DFT results

formula  space group  system  method  calculated VBM–CBM gap [eV]  observed
rock-salt CaS  Fm-3m  +0.75% biaxial strain in the (001) plane  GW (G0W0@LDA)  4.27  unstrained CaS (Fm-3m): band gap = 4.4 eV
InGa2P3  Imm2  -  HSE06@PBE  1.80  -
BaSe  P6_3/mmc  P = 0.5 GPa, initial space group P63/mmc  PBEsol+D3  1.59  BaSe (NaCl type, Fm-3m) at ambient pressure: band gap = 3.42 eV (single crystal, 2 K, indirect, X conduction band to Gamma valence band)
Y3NbO7  Cmmm  at 5 gigapascals  HSE06@PBE  4.73  -
1T-PtSe2  -  -  HSE06+SOC  0.00  PtSe2 (1T, P-3m1): band gap = 0.62 eV (film, bilayer, scanning tunneling spectroscopy)
H2CdSiO4  Pm  -  GW (G0W0@PBEsol)  4.16  -
hcp Ag  P6_3/mmc  (10-10) biaxial strain, ε = -1.2%  WC  0.00  unstrained Ag (Fm-3m): band gap = 0 eV (a metal, no gap)
Ba3ZrTi2O9  Amm2  under uniaxial strain of -3% in the [100] direction, other dimensions fixed  DFT-PBE  2.38  -